crystal & symmetry & case & theory & remark & result \\
\hline
Mg4SnSe2STe2 & Pm & - & HSE06 & - & absorption edge at α = 10 μm⁻¹ 2.398 eV; spectral reflectance at 589 nm 31.92 %; 589 nm refractive index 3.595; Im(ñ) at 589 nm 0.077; 193 nm refractive index 2.019; Im(ñ) at 193 nm 2.202 \\
Na2FeBr4 & Cmmm & - & PBEsol+SOC & - & highest spin magnetic moment among all atomic sites 3.488 μ_B; maximum on-site orbital magnetic moment (absolute value) 0.141 μ_B \\
BaTiO3 & C2/c & (010) surface, 10.8 Å film & r2SCAN & - & E$_{surf}$ 0.6 J m⁻² \\
(110) Tl$_{5}$BiTe$_{4}$ surface & C2/m, #12 & 8.8 Å thick film & HSE06 & - & E$_{surf}$ 0.2 J m⁻² \\
(100) BaFeP surface & P4/nmm, #129 & 11.4 Å thick film & HSE06 & - & computed band gap 0.0 eV \\
VPt3 & Pm-3m & (311) surface, 4.7 Å film & HSE06 & - & mean density of states in a window of roughly ±0.2 eV centred on E$_{F}$ 0.360 states/eV per atom; degree of spin polarisation around E$_{F}$ 28.12 %; highest spin magnetic moment among all atomic sites 1.733 μ_B \\
Cu$_{2}$Ni$_{3}$Ge$_{2}$ & R$\bar{3}$m, #166 & neutral $\mathrm{v_{Cu}}$ defect, 28-atom supercell & r2SCAN & - & mean density of states in a window of roughly ±0.4 eV centred on E$_{F}$ 0.485 states/eV per atom \\
B2 VRu & Pm-3m & Mg substituting for V, 1 in 16 & r2SCAN & - & substitution energy -0.7 eV \\
Ba$_{5}$SrS$_{5}$O & Cm, #8 & - & SevenNet-0 (machine-learned potential) & - & polycrystalline shear wave velocity 2.186 km/s; Debye temperature (elastic) 229.0 K \\
PdAuAg$_{6}$ & P$\bar{6}$m2, #187 & neutral $\mathrm{Ag_{i}}$ defect, 24-atom supercell & PBEsol & - & mean density of states in a window of roughly ±0.4 eV centred on E$_{F}$ 0.276 states/eV per atom \\
Ca$_{2}$CoNiO$_{2}$ & I$\bar{4}$2m, #121 & - & HSE06 & - & net magnetization 0.2 μB per atom \\
Mo$_{2}$Al & P$\bar{3}$m1, #164 & neutral $\mathrm{v_{Al}}$ defect, 27-atom supercell & OFR2 & - & mean density of states in a window of roughly ±0.4 eV centred on E$_{F}$ 0.532 states/eV per atom \\
H$_{2}$HgNCl & Pmma, #51 & 2D sheet, layer count 2 & HSE06+D3 & - & ionization potential 8.6 eV \\
KNa$_{2}$Ga$_{3}$Te$_{6}$ & C2/m, #12 & - & WC & - & ΔE$_{f}$ -0.5 eV per atom \\
Cs$_{2}$NbClI$_{5}$ & I4mm, #107 & neutral $\mathrm{v_{I}}$ defect (site 2 of 2), 36-atom supercell & mBEEF & - & mean density of states in a window of roughly ±0.4 eV centred on E$_{F}$ 0.707 states/eV per atom \\
(110) Ge$_{2}$Si$_{3}$ surface & C2/c, #15 & 9.4 Å slab, dangling bonds saturated with H & PBEsol & - & CBM depth below vacuum 3.5 eV \\
La$_{2}$Ni$_{2}$GeSi & P$\bar{6}$m2, #187 & neutral $\mathrm{v_{Ge}}$ defect, 24-atom supercell & MS1 & - & mean density of states in a window of roughly ±0.4 eV centred on E$_{F}$ 0.870 states/eV per atom \\
PtPd5 & C2/m & (100) surface, 9.0 Å film & r2SCAN & - & E$_{surf}$ 1.6 J m⁻² \\
LiLaAg2P2 & P-3m1 & (10-10) surface, 3.7 Å film & PBEsol & - & E$_{surf}$ 1.3 J m⁻² \\
Ca2MgCu2 & P-3m1 & neutral Ca vacancy, 30-atom cell, from the pure elements & HSE06 & doubtful: it includes the strain energy of another functional's geometry & formation enthalpy 1.6 eV \\
Ba2MgAu4Si3 & P-4m2 & neutral Si vacancy (4-fold site), 40-atom cell & r2SCAN & - & average outward movement of the atoms coordinating the defect site 0.340 Å; largest displacement magnitude among host-lattice atoms 0.343 Å \\
Ca$_{2}$HfZrSb$_{4}$ & P2/m, #10 & neutral $\mathrm{Zr_{Hf}}$ defect, 32-atom host supercell, chemical potentials taken from the elemental phases & WC & doubtful: it includes the strain energy of another functional's geometry & formation enthalpy -0.3 eV \\
NbSe$_{2}$Cl$_{2}$ & P$\bar{1}$, #2 & 2D sheet, layer number N = 1 & TASK & - & CBM effective mass 1.29 m0 \\
(100) La$_{3}$AuAg$_{3}$ surface & Imm2, #44 & 9.3 Å thick film & PBEsol & - & mean density of states in a window of roughly ±0.2 eV centred on E$_{F}$ 0.894 states/eV per atom \\